Simulation summary

rev-vdW-DF2 predicts that SiMeCl3 adsorbed on bare CoSi2(111), ending in a Si-Co-Si trilayer (coverage 0.91 per nm², reacted: split into SiCH3Cl2 (on Co and Si) and Cl (on Co and Si), 1 Si-Cl bond opened) (remark: not checked against measurements; other products may be lower) has an energy change on reactive adsorption of the gas-phase molecule (negative if exothermic) of -1.17 eV.
HSE06 on r²SCAN geometries predicts that an O atom (bonded to 1 In and 2 Ga; 3.77 Å from the defect) at interstitial H (charge +1; as a hydroxyl; nearest metals In at 2.6 Å, In at 2.7 Å, In at 2.8 Å, Ga at 2.8 Å and In at 3.0 Å) in a-InGaZnO (In:Ga:Zn = 3:1:1) (remark: such values missed their lab check; a learned potential made the glass) has a C_Q (e²qQ/h) of ¹⁷O of 4.79 MHz.
rev-vdW-DF2 gives the (11-20) surface of NbSi2 (space group P6422) (outer planes as cut: Si2/Nb2Si2/NbSi2/Si2 at depths of 0.0/0.1/1.3/2.4 Å) (remark: not checked against measurements) a vacuum work function of 4.37 eV. Experimentally, NbSi2 (P6222) has a work function of 4.19 eV (298 K).
RPBE + transition-state theory with r²SCAN vibrations gives an Al$_{\mathrm{i}}$ center in orthorhombic ZrAl (space group Cmcm, no. 63) (remark: the same calculation in r2SCAN missed its lab check on diffusion in compounds) a lg D of the migrating defect in the [010] direction (b axis), D in cm² s⁻¹, 300 °C of -13.5.
r²SCAN+rVV10+SOC predicts that Mo_Zr in free-standing monolayer 1T-ZrS$_2$ (remark: such values missed their lab check) has a trap level E$_t$ − E$_v$ (0/-) of 0.78 eV, a trap depth E$_c$ − E$_t$ (0/-) of 0.71 eV and a position of the 0/-1 defect transition level relative to E$_{vac}$ of -5.98 eV.
transition-state theory on HSE06-D3(BJ)//r²SCAN+rVV10 predicts that the etch step (*O)2SiF2 + NH3(g) → (*O)SiF2(NH2) + *OH (NH3 breaking the Si-O back bond) on geminal-silanol-terminated α-quartz SiO$_2$(0001) (9.7 OH nm⁻²) (1.44 nm² cell) (remark: r2SCAN+rVV10 missed its lab check on barriers; a higher saddle may lie on the way) has a log10 of the elementary-step rate per free surface site in s⁻¹ from the gas at p = 1 Torr and T = 250 °C of -8.9, a log10 of the elementary-step rate per free surface site in s⁻¹ from the gas at p = 1 Torr and T = 600 °C of -4.8, a log10 of the rate constant in s⁻¹ for reaction from the adsorbed state at 25 °C of -18.3, a log10 of the rate constant in s⁻¹ for reaction from the adsorbed state at 250 °C of -5.8 and a log10 of the rate constant in s⁻¹ for reaction from the adsorbed state at 600 °C of 0.8.
RPBE//rev-vdW-DF2 gives the reaction AlH2(N(CH3)3)* → AlH(N(CH3)3)* + H* on Al-terminated θ-CuAl2(001) (remark: this method puts whole depositions too far uphill) an energy of reaction with all species adsorbed separately of 0.19 eV.
a collision-limit estimate on ωB97M-V//PBE0-D3(BJ) predicts that the gas-phase reaction Ru(PhEt)(dmbd) → Ru(PhEt) + dmbd (PhEt: ethylbenzene, dmbd: 2,3-dimethylbutadiene) (remark: not checked against measurements; unsure, as CCSD(T) disagrees) has a log10 of the upper limit to the high-pressure-limit rate constant (s⁻¹) at 200 °C of -16.9, a log10 of the upper limit to the high-pressure-limit rate constant (s⁻¹) at 300 °C of -10.3 and a log10 of the upper limit to the high-pressure-limit rate constant (s⁻¹) at 400 °C of -5.7.
RPBE on r²SCAN geometries predicts that substitutional Bi on the W site in amorphous W$_2$N (mean over sites) (remark: not checked against measurements; a learned potential made the glass) has a substitutional formation energy referenced to bulk Bi and bulk W of 2.60 eV.
ωB97X-D3(BJ) predicts that gaseous MgCl (name: magnesium monochloride) has a Mg–Cl distance of 2.204 angstrom.
PBEsol + non-self-consistent spin-orbit coupling on rescaled r²SCAN geometries predicts that a free-standing (100) nanofilm (thickness 2.37 nm) of cubic Mo (molybdenum) (space group Im-3m, no. 229) (15 atomic layers, 300 K, current along [011]) (remark: not checked against measurements) has a ballistic conductance per unit width for a Fermi level shift of -0.2 eV of 23.3 G₀/nm, a ballistic conductance per unit width for a Fermi level shift of -0.1 eV of 22.5 G₀/nm, a ballistic conductance per unit width for a Fermi level shift of +0.1 eV of 25.5 G₀/nm and a ballistic conductance per unit width for a Fermi level shift of +0.2 eV of 27.8 G₀/nm.
PBEsol on r²SCAN geometries gives a struck Ga lattice atom in hexagonal GaN (gallium mononitride) (space group P6$_3$mc, no. 186) (wurtzite structure, bonded to 4 N, 192-atom cell at 0 K, kicked about 3° off the line of one of its bonds, away from that neighbour, 67° from pointing at a bonded neighbour, 72° from the c axis, on a line that passes 1.3 Å from the Ga atom 4.3 Å ahead, one trajectory after a recoil of 24.8 eV) (remark: not checked against measurements) a maximum potential energy along the trajectory relative to the perfect crystal of 18.41 eV.
transition-state theory on rev-vdW-DF2//r²SCAN+rVV10 predicts that the reaction O-ZnEt* + N2O → O-Zn(OEt)* + N2 (oxidant's insertion; following O-H* + ZnEt2 → O-ZnEt* + C2H6; the grafted Zn is bonded to one O and one OH of the surface) on hydroxylated wurtzite ZnO(0001) with 5.6 bridging OH/nm² (1.08 nm² cell) (remark: not checked against measurements; a structure isn't fully relaxed; the polar slab has an unscreened field) has a log10 of the rate constant in s⁻¹ from the adsorbed state at 300 °C of 0.6 and a log10 of the rate constant in s⁻¹ from the adsorbed state at 400 °C of 2.4.
ωB97M-V/SMD//B3LYP-D4 with no outer waters predicts that the aqueous conversion of [As(OH)$_3$] and C$_2$H$_2$O$_4$ into [As(C$_2$O$_4$)(OH)] with elimination of 2 H$_2$O (ligand, in any protonation state: oxalate) (remark: not checked against measurements, and ωB97M-V/SMD's mean absolute error on binding constants is 8.1 log units) has a logarithm of the equilibrium constant (log_10 K) at 25 °C of 0.2 and a standard-state reaction Gibbs free energy (25 °C) of -1.3 kJ/mol.
PBE0-D3(BJ)//ωB97X-D3(BJ) gives the gas-phase DEA pathway from SbBr$_2$(NH$_2$) to the fragment anion NH$_2$⁻ and its neutral counterpart SbBr$_2$ (remark: not checked against measurements) a thermodynamic threshold (T = 0 K) of 2.16 eV.
DFT-HSE06 gives a Si$_{\mathrm{i}}$ center in zinc blende carborundum (3C polytype, charge +1, spin 1/2, about Cs symmetry, nucleus: C with 4 Si at 1.85 to 1.90 Å, 4.25 Å from the atom with the most spin, mean of 2 alike) (remark: this charge is never the stable one; the state is in doubt) an isotropic HFCC for ¹³C of 32.6 MHz, a b(¹³C) (where A∥ = a + 2b) of 1.95 MHz, an atomic spin population (Voronoi partitioning) of 0.022 electrons, a s-orbital spin population in the atom's PAW sphere of 0.005 electrons and a site-projected net spin of p character (PAW sphere) of 0.011 electrons.
DFT-r2SCAN gives a Si dangling bond (backed by three N) near the interface of SiO2 on Si3N4 (6.8 Å into the amorphous Si3N4 from interface 1, Fermi level at the VBM of amorphous Si3N4, against H2 molecules) (remark: one site in one model; a nearby site is lower; a lower state of another sort isn't counted; not checked against measurements) a defect formation energy from the H-passivated site, charge state 0 of 1.46 eV.
DFT-r2SCAN gives a Ga atom (bonded to 5 O and 1 H; to 5 O without the defect; 1.74 Å from the defect) at an O vacancy holding one H (charge +1; as H on metal; the missing O was bonded to 3 Ga; nearest metals Ga at 1.7 Å, Ga at 1.9 Å, Ga at 2.1 Å, Ga at 3.3 Å and Ga at 3.4 Å) in amorphous Ga2O3 (remark: such values missed their lab check; a learned potential made the glass) a ⁷¹Ga quadrupole coupling constant (C_Q) of -15.8 MHz and a quadrupolar asymmetry parameter η$_Q$ of 0.49.
CCSD(T)//ωB97X-D3(BJ) predicts that the Cl-loss channel forming BClI⁻ in DEA to gaseous BCl$_2$I (remark: not checked against measurements) has a thermodynamic threshold (T = 0 K) of 3.19 eV.
HSE06 on r²SCAN geometries gives Ru migration by the vacancy mechanism in TiB2 (space group P6/mmm) (on Ti's site, paired with a vacancy of Ti) (remark: not checked against measurements; a hybrid on so coarse a k-mesh is unreliable in a metal; activation energies built on it missed their lab check) a migration barrier within the (001) plane of 5.87 eV.
harmonic transition-state theory on RPBE//rev-vdW-DF2 predicts that the reaction of adsorbed WF$_6$ with adsorbed BH$_2$ to form adsorbed WF$_5$ and BH$_2$F on W(110) (remark: an adsorbed state has a lower form, perhaps behind a barrier; the path may rise further; only an estimate, as no saddle converged; further bonds break past the saddle) has a log10(k$_f$/s⁻¹) at 200 °C, per site at unit coverages of 6.1, a log10(k$_f$/s⁻¹) at 300 °C, per site at unit coverages of 7.1 and a log10(k$_f$/s⁻¹) at 400 °C, per site at unit coverages of 7.8.
r²SCAN+rVV10 predicts that Sc-substituted polar orthorhombic Hf$_{0.5}$Zr$_{0.5}$O$_2$ with Sc on 6.25% of cation sites and 1.56% of the O sites vacant to compensate it ((111) film at +3% biaxial strain, one quasi-random Hf15Zr15Sc2O63 cell, single domain, axis 1 the long one and 3 along the polarization as counted from fluorite) (remark: not checked against measurements) has an elastic stiffness C$_{11}$ of 244 GPa, an elastic stiffness C$_{22}$ of 361 GPa, an elastic stiffness C$_{33}$ of 369 GPa, an elastic stiffness C$_{23}$ of 103 GPa, an elastic stiffness C$_{13}$ of 56 GPa and an elastic stiffness C$_{12}$ of 77 GPa.
r²SCAN+rVV10 gives a free-standing Hf$_{0.5}$Zr$_{0.5}$O$_2$ slab (parent phase: polar orthorhombic Pca21, orientation: (111), cation layers: 5) (polar axis c, Hf and Zr in alternate planes, with 1 NH3 taken up on each face per 45 Å² cell) (remark: not checked against measurements) an energy of the parent bulk crystal relative to the bulk monoclinic (P21/c) phase of 38.7 meV per cation.
HISS gives amorphous InGaZnO$_4$ (quenching rate = 3 K/ps) with one O atom replaced by N (at an O site originally bonded to Ga at 1.82 Å, Zn at 1.91 Å, In at 2.07 Å) (remark: a learned potential made the glass; not checked against measurements, and a related check on crystals missed; a single hole may be bound too weakly; one site in one model) an effective U parameter (correlation energy) of 1.15 eV.
ωB97M-V//ωB97X-D3(BJ) gives Cl⁻ formation from gas-phase MnCl⁻ by Mn atom loss (remark: not checked against measurements) a fragmentation energy at 0 K of 1.29 eV.
HSE06 on r²SCAN geometries gives an O atom (bonded to 4 Zn; 3.61 Å from the defect) (the higher in coupling of 2 such) at interstitial H (charge +1; as a hydroxyl; nearest metals Zn at 2.3 Å, Zn at 2.4 Å, Zn at 2.4 Å, Zn at 2.6 Å and Zn at 2.7 Å) in a-InGaZnO (In:Ga:Zn = 1:1:4) (remark: such values missed their lab check; a learned potential made the glass; includes a lasting rearrangement of the glass) a C_Q (e²qQ/h) of ¹⁷O of 2.22 MHz.
ωB97M-V without VV10//ωB97X-D3(BJ) gives gaseous SiMe3(SMe) (name: (methanethiolato)trimethylsilane) (remark: not checked against measurements) a mean static electronic polarizability ⟨α⟩ of 14.7 Å^3.
HSE06-D3(BJ)//r²SCAN+rVV10 predicts that the reaction Hf* + 4 F* + 2 PMe3(g) → Hf vacancy + HfF4(PMe3)2(g) at a top Hf atom (originally bonded to 5 F and 1 O) on amorphous HfO2 with 6.7 F per nm² (1.19 nm² cell) (remark: not checked against measurements; one patch of a glass that a learned potential made; the surface is metastable, as it has a lower form) has an overall reaction energy per removed atom of 2.25 eV.
detailed balance with unit sticking on rev-vdW-DF2 predicts that C2H4 adsorbed on Si-terminated hexagonal MoSi2(10-11) (remark: this method missed its lab check on binding energies) has a log10(k$_d$/s⁻¹) for desorption at 200 °C of 2.4, a log10(k$_d$/s⁻¹) for desorption at 300 °C of 4.9 and a log10(k$_d$/s⁻¹) for desorption at 400 °C of 6.7.
DFT-r2SCAN predicts that Cu on Ru's site next to a vacancy of Ru in hcp Ru (space group P63/mmc) (in the lowest form on its migration path) (remark: the same calculation in PBEsol missed its lab check) has an algebraically smallest eigenvalue of P$_{ij}$, the elastic dipole tensor (positive if the crystal expands) of -12.4 eV, a second-largest principal component of the elastic dipole tensor (positive if the defect expands the lattice) of -11.0 eV and a maximum eigenvalue of the elastic dipole tensor P$_{ij}$ (positive = expansive) of -8.6 eV.
r²SCAN+rVV10 gives rutile-phase TiO$_2$ ((101) film clamped to the lattice of SnO2, space group Pc) (remark: not checked against measurements) a calculated band gap of 2.51 eV.
B3LYP-D4/C-PCM predicts that the second transition state in the aqueous cleavage of the Ge-O bond of Ge(OH)2F-OSiH3 (a cluster model of SiGe's oxide) by acid hydrolysis with H3O⁺ (3 further explicit waters, etchant at 1 mol/L, associative path; at this point: 2 H transfers) has a r(Ge–O_leaving) of 1.886 angstrom and a magnitude of the imaginary wavenumber of 435 1/cm.